Calculations on PtNiCu₂ [Pmm2, orthorhombic] with AM05 yield a magnetic moment per atom of 0.09 Bohr magnetons per atom.

Calculations on Rb2I2BrCl [Cm] (+1.12% shear strain between [001] and [010]) with vdW-DF-cx yield a theoretical bandgap energy of 1.96 eV.